Computed values

Crystal & Space group & Functional & Result \\
\hline
triclinic C$_{10}$H$_{14}$CuN$_2$O$_6$Se & P$\bar{1}$, triclinic & r2SCAN+rVV10 & average net Bader charge per N atom -1.32 e; average net Bader charge per H atom 0.34 e; average net Bader charge per Cu atom 1.19 e; average net Bader charge per C atom 0.19 e; average net Bader charge per O atom -1.21 e; average net Bader charge per Se atom 2.02 e \\
orthorhombic Co$_5$FeHf$_6$ & Immm, orthorhombic & DFT (r2SCAN) & average net Bader charge per Hf atom 1.36 e; average net Bader charge per Fe atom -1.37 e; average net Bader charge per Co atom -1.36 e \\